DFT results

indium gallium zinc oxide (#10), Sn$_\text{In}$-V$_\text{In}$, Ga and Zn ordered in rows, charge -1, spin 1/2, on the In site with 6 O at a mean 2.19 Å and the In site with 6 O at a mean 2.19 Å, about C1 symmetry, nucleus: In with 6 O at 2.13 to 2.22 Å, 5.06 Å from the atom with the most spin by r2SCAN on HSE06 geometries => indium-115 quadrupole coupling constant eQV_zz/h 144 MHz, Voronoi atomic spin population ρ 0.000 electrons
bixbyite diindium trioxide, F$_\text{O}$-N$_\text{O}$, charge +1, spin 1/2, about C1 symmetry, nucleus: In with 1 N at 2.11 Å, 4 O at 2.16 to 2.19 Å and 1 F at 2.28 Å, 2.11 Å from the atom with the most spin by DD-PBE0 on HSE06 geometries => indium-115 quadrupole coupling constant eQV_zz/h -249 MHz, Voronoi atomic spin population ρ -0.006 electrons